formula	space group	case	functional	remark	electron effective mass m* [m0]	experimental value
Sb2CO5	Imm2	-	PBE+D3(BJ)	-	0.57	-
SrPbZrSnO6	I-4	-	vdW-DF-C09	-	0.42	-
W3MoS8	Pmm2	-1.5% biaxial strain in the (010) plane, other dimensions held	PBE+D3(BJ)	doubtful	0.56	-
Ti3SnSe8	No. 81	-	GFN1-xTB (tight binding)	doubtful: it relaxed to a cell whose proportions differ from the given one's by over 8%	1.60	-
ordered Ga0.2Al0.8N	No. 160	-	DFT-LDA	-	0.37	-
HfTi2O6	P-3m1	-	GGA-PBEsol	-	1.16	-
ZrMg4GeO8	No. 12	-	GGA-PBEsol	-	0.39	-
orthorhombic tridymite (SiO2)	No. 20	uniaxial ε_[010] = +2%, ε_⊥ = 0	DFT-LDA	-	0.72	SiO2 (amorphous): electron mass = 0.5 m_e (film, tunnelling effective mass, thermally grown thin oxide, Fowler-Nordheim tunnelling)
Ca2F3Cl	No. 160	6 GPa	GGA-PBEsol	-	0.60	-
CdZnSSe	No. 6	-	GLLB-SC	-	0.14	-
RuTiO3	No. 161	7.5 GPa	PW91	-	1.23	-
CdI2	-	two-dimensional crystal	GGA-PBE	-	0.50	-
PtSnS4	No. 164	-	PBE+D3(BJ)	-	0.41	-
ordered Hf0.75Zr0.25O2	No. 115	ε_biax = -1.2% in the (001) plane	GGA-PBE	-	1.11	-
AlNaTe2	No. 140	ε_biax = -0.5% in the (001) plane	GLLB-SC	-	0.32	-
Li2Ge2O5	No. 37	-	GGA-PBEsol	-	0.50	-
GaAl2Sb3	I-4m2	-	GGA-PBE	-	0.05	-
beta-Zr2N2S	-	-	GGA-PBEsol	-	0.42	-
MnCdTe2	No. 8	-1.5% uniaxial strain parallel to [100]	GGA-PBEsol	-	1.19	-
Ti2PbBaO6	No. 123	-	PBE+U	doubtful	0.73	-
Ga4In2Se3S3	-	two-dimensional crystal, ε_xx = +6%, other strain components zero, x ∥ shortest lattice vector	GGA-PBEsol	-	0.19	-
AlGaIn2O6	No. 8	ε_biax = +2% in the (001) plane	GGA-PBEsol	-	0.21	-
cubic perovskite GeTiO3	-	-	SCAN	-	0.29	-
NiPt3Ti4Ge4	No. 160	-	DFT-LDA	-	2.17	-
Ge3Si11	Imm2	-1.5% uniaxial strain along [100]	GGA-PBEsol	doubtful: the gap is so narrow that the bands may be inverted	0.27	-
Al6SbAs5	No. 156	-	DFT-LDA	-	0.32	-
inverse spinel SnZn2O4	No. 74	-	DFT-LDA	-	0.22	SnZn2O4 (Fd-3m): electron mass = 0.23 m_e
PdPtSe2S2	No. 2	-	rev-vdW-DF2	doubtful: the gap is so narrow that the bands may be inverted	0.67	-
TiSc2GeO7	No. 36	-	GGA-PBE	-	2.42	-
LiNbO2S	Cc	-	GGA-PBEsol	-	0.60	-
Bi2Se2ICl	Pmn21	-	r2SCAN+D3(BJ)	-	0.35	-
MgTiGeO5	Amm2	+2.4% biaxial strain in the (010) plane	r2SCAN+rVV10	-	1.05	-